Calculated properties

DFT-r2SCAN gives Cu4GaSn [Cmcm] a plasma frequency of 6.52 eV, a rms Fermi velocity of 9.34 ×10⁵ m/s, a resistivity times mean free path of 11.3 ×10⁻¹⁶ Ω m², a lowest plasma frequency of 5.35 eV, a highest plasma frequency of 7.20 eV and a resistivity times mean free path along best axis of 9.72 ×10⁻¹⁶ Ω m².

r2SCAN+rVV10 gives orthorhombic Fr3H2F [No. 71] an electron effective mass of 0.66 m_e.

DFT-r2SCAN gives tetragonal Na2SrP4O12 [No. 125] a bulk modulus of 62 GPa.

DFT-r2SCAN gives orthorhombic NiPd5Cu2 [No. 55] a field gradient Vzz (Ni) of 2.43 ×10²¹ V/m², a field gradient's asymmetry (Ni) of 0.91, a quadrupole coupling size (Ni) of 9.51 MHz, a highest NQR line (Ni) of 5.37 MHz, a field gradient Vzz (Cu) of -0.67 ×10²¹ V/m² and a field gradient's asymmetry (Cu) of 0.58.

r2SCAN+rVV10 predicts that rhombohedral CaSn2P2 [No. 166] has an absorption of a small sphere in water (400 to 700 nm) of 6.0 μm²/μm³ and an absorption of a small sphere in water (700 to 1350 nm) of 2.2 μm²/μm³.

DFT-r2SCAN predicts that orthorhombic HfIrGa [No. 62] has an interband ε2 (3 eV) of 18 and an interband ε2 (5 eV) of 11.

r2SCAN+U gives monoclinic NiPd2F8 [No. 12] an electron density of states mass of 5.7 m_e, an effective density of conduction states at 300 K of 3.4e+20 per cm³, a distance to the next conduction band of its spin of 0.09 eV, a hole mass of 4.7 m_e, a hole density of states mass of 8.3 m_e and an effective density of valence states at 300 K of 5.9e+20 per cm³.

DFT-r2SCAN predicts that monoclinic CuAu2Zn8 [No. 12] has a states at Fermi level with spin-orbit coupling of 0.25 per eV per atom.

DFT-r2SCAN predicts that tetragonal CuZnSi4O10 [No. 130] has an energy above hull of 72 meV/atom, a cohesive energy of 5.78 eV/atom and a density of 3.54 g/cm³.

DFT-r2SCAN predicts that tetragonal ScTa4C4 [No. 87] has a bulk modulus of 246 GPa.

DFT-r2SCAN gives tetragonal VCrIr2 [No. 123] a states at the Fermi level per eV per atom of its element (V 3d) of 1.02, a states at the Fermi level per eV per atom of its element (Cr 3d) of 0.62 and a states at the Fermi level per eV per atom of its element (Ir 5d) of 0.30.

DFT-r2SCAN predicts that tetragonal Mg2Ir5AlB2 [No. 127] has a colour CIELAB (L*) of 71, a colour CIELAB (a*) of 2, a colour CIELAB (b*) of 0.00 and a colour CIELAB (C*) of 2.

r2SCAN+rVV10 predicts that monoclinic C13H9ClFNO [No. 9] has a quadrupole coupling size (N) of 3.44 MHz, a highest NQR line (N) of 2.91 MHz, a field gradient Vzz (Cl) of 36.1 ×10²¹ V/m², a field gradient's asymmetry (Cl) of 0.14, a quadrupole coupling size (Cl) of 71.4 MHz and a highest NQR line (Cl) of 35.8 MHz.

DFT-HSE06 predicts that orthorhombic Ca2ScSe3 [No. 70] has a calculated band gap of 0.00 eV.

r2SCAN+rVV10 gives orthorhombic CsAcHgSe3 [No. 63] a mean Bader charge (Cs) of 0.81 e, a mean Bader charge (Hg) of 0.23 e, a mean Bader charge (Ac) of 2.01 e and a mean Bader charge (Se) of -1.02 e.

DFT-r2SCAN predicts that tetragonal HfZr2As2 [No. 127] has a shear modulus of 71.4 GPa, a Young's modulus of 182 GPa, a Poisson ratio of 0.28, a density of 8.85 g/cm³, a hydrostatic bulk modulus of 137 GPa and a universal anisotropy index of 0.44.